First-principles data

C1 O2 Ti6 [P-31m], interstitial H (H_i); r²SCAN; binding energy of one added H atom: 0.82 eV; volume that one added H atom takes up: 0.3 Å³; change of the cell's net moment with one H atom added: 0.00 μB